Calculated properties

HSE06 hybrid DFT predicts that the F_O–Sc_Hf complex in orthorhombic HfO2 (hafnia) (space group Pca21) (charge +1, spin 1/2, on the O site with 3 Hf at a mean 2.10 Å, about C1 symmetry, nucleus: O with 4 Hf at 2.14 to 2.24 Å, 2.69 Å from the atom with the most spin) (remark: a lower, rearranged state exists; the electron may be partly the host's own) has an a_iso(¹⁷O) of -3.51 MHz, an A_dip(¹⁷O) (A∥ = A_iso + 2A_dip) of -4.61 MHz, an eQV_zz/h at the ¹⁷O nucleus of -1.77 MHz, an EFG asymmetry parameter η of 0.37, a spin-up minus spin-down electron count in the atom's Voronoi cell of 0.023 electrons and a local s-channel spin population (PAW-sphere projection) of 0.001 electrons.

r²SCAN on HSE06 geometries gives Rh_Al in corundum (aluminum oxide) (charge -1, spin 1/2, about C1 symmetry, nucleus: O with 4 Al at 1.81 to 2.01 Å, 4.27 Å from the atom with the most spin) (remark: in a test radical the isotropic part was over 25% off the all-electron value) an a_iso(¹⁷O) of -5.07 MHz and an A_dip(¹⁷O) (A∥ = A_iso + 2A_dip) of -0.71 MHz.